Formula & Symmetry & Case & Theory & Largest spin moment on one atom [μB] \\
\hline
bismuth aluminum ruthenium oxide Bi2AlRuO6 & R3 & 2 + 2 superlattice & PBEsol & 0.705 \\